Computed values

Formula & Symmetry & Case & Functional & Remark & Result & measured \\
\hline
Ni5Al6 & Immm, No. 71 & - & HSE06 hybrid DFT & - & N(E) within ~0.4 eV of EF 0.303 states/eV per atom & - \\
Pu & P21/m, No. 11 & - & GGA-PBEsol & doubtful & N(E) within ~0.4 eV of EF 2.358 states/eV per atom; spin polarisation near the Fermi level 2.27 %; largest atomic spin magnetic moment 2.438 μ_B & - \\
MoSn2 & Fddd, No. 70 & - & DFT-LDA & - & N(E) within ~0.4 eV of EF 0.524 states/eV per atom & - \\
Fe7Au9 & I4/mmm, No. 139 & on the lattice of Fe7Pd9 & r2SCAN meta-GGA & - & N(E) within ~0.4 eV of EF 0.969 states/eV per atom; spin polarisation near the Fermi level -20.00 %; largest atomic spin magnetic moment 3.128 μ_B & - \\
Ti8PdAuZn2 & I4/mmm & - & TM & - & N(E) within ~0.4 eV of EF 0.711 states/eV per atom & - \\
In3NAs2 & P3m1, No. 156 & at 4 GPa & HSE06 hybrid DFT & - & N(E) within ~0.4 eV of EF 0.070 states/eV per atom & - \\
Ta10FeCo & I4/mmm, No. 139 & - & vdW-DF2 & - & N(E) within ~0.4 eV of EF 0.982 states/eV per atom; spin polarisation near the Fermi level 0.89 %; largest atomic spin magnetic moment 0.447 μ_B & - \\
Y5HfN6 & C2/m, No. 12 & at 10 GPa & MS0 & - & N(E) within ~0.4 eV of EF 0.115 states/eV per atom & - \\
Mg2CdGe4O7 & R3m, No. 160 & - & GGA-PBEsol & - & N(E) within ~0.4 eV of EF 0.222 states/eV per atom & - \\
L10-ordered MnGa & - & +2% uniaxial strain along [110] & DFT-LDA & not the ground state & N(E) within ~0.4 eV of EF 1.249 states/eV per atom; largest atomic spin magnetic moment 2.740 μ_B & - \\
Ni9AuSn2 & P-3m1, No. 164 & - & GGA-PBEsol & - & N(E) within ~0.4 eV of EF 1.237 states/eV per atom & - \\
Ag3Au3In2 & C2 & +1% biaxial strain in the (001) plane & r2SCAN meta-GGA & doubtful & N(E) within ~0.4 eV of EF 0.311 states/eV per atom; strain energy per atom 0.922 meV atom⁻¹ & - \\
CrPt3 & I4/mmm, No. 139 & spins alternating (001) planes & MVS & - & N(E) within ~0.4 eV of EF 0.878 states/eV per atom; largest atomic spin magnetic moment 3.357 μ_B & CrPt3 (Pm-3m): ordered moment = 2.22 μB (for Cr, 300 K, ordered alloy) \\
Co2Pt2Ni3Al7 & P4/mmm, No. 123 & +2% biaxial strain in the (001) plane, other dimensions held & GGA-PBEsol & - & N(E) within ~0.4 eV of EF 0.487 states/eV per atom; strain energy per atom 11.50 meV atom⁻¹; ⟨σ∥⟩ (tension positive) 6.912 GPa & - \\
GdSn3 & P4/mmm & - & r2SCAN meta-GGA & - & N(E) within ~0.4 eV of EF 0.499 states/eV per atom; largest atomic spin magnetic moment 7.188 μ_B & - \\
V10Ru & C2/m & +2% biaxial strain in the (001) plane & HSE06 hybrid DFT & - & N(E) within ~0.4 eV of EF 0.879 states/eV per atom; strain energy per atom 5.176 meV atom⁻¹; ⟨σ∥⟩ (tension positive) 3.053 GPa & - \\
Ti4Ru3Cu & C2/m & - & BEEF-vdW & - & N(E) within ~0.4 eV of EF 0.623 states/eV per atom & - \\
Mo2WPt6Cu3 & Cmmm, No. 65 & +2% biaxial strain in the (001) plane, other dimensions held & HSE06 hybrid DFT & - & N(E) within ~0.4 eV of EF 0.403 states/eV per atom & - \\
Au2GaS3 & Cc, No. 9 & - & GGA-PBEsol & - & N(E) within ~0.4 eV of EF 0.263 states/eV per atom & - \\
CrAu3 & I4/mmm, No. 139 & - & DFT-LDA & - & N(E) within ~0.4 eV of EF 0.352 states/eV per atom; Hill-averaged shear modulus GH 52.80 GPa; Hill Young's modulus EH 144.3 GPa; largest atomic spin magnetic moment 3.473 μ_B; magnetocrystalline anisotropy energy (positive for an easy axis) 0.468 meV atom⁻¹; magneto-crystalline anisotropy energy (MAE) per volume (positive values favour an easy axis) 4.734 MJ/m³ & - \\
TaMn2In & P4/mmm, No. 123 & spins alternating (001) planes & r2SCAN meta-GGA & - & N(E) within ~0.4 eV of EF 0.755 states/eV per atom; spin polarisation near the Fermi level 12.51 %; largest atomic spin magnetic moment 3.505 μ_B; energy difference ΔE with respect to the ferromagnetically initialised state 210.9 meV per Mn atom & - \\
Ta2WMoCo8 & P3m1 & - & r2SCAN+rVV10 & - & N(E) within ~0.4 eV of EF 1.135 states/eV per atom; spin polarisation near the Fermi level -25.06 %; largest atomic spin magnetic moment 1.815 μ_B & - \\
BaCaY2O8 & Cm, No. 8 & - & r2SCAN meta-GGA & - & N(E) within ~0.4 eV of EF 0.844 states/eV per atom & - \\
Pd2AuMg & P42/mmc, No. 131 & +0.5% uniaxial strain along [110] & r2SCAN meta-GGA & - & N(E) within ~0.4 eV of EF 0.275 states/eV per atom; strain energy per atom 0.120 meV atom⁻¹; stress along the uniaxial loading direction (positive for tension) 0.644 GPa & - \\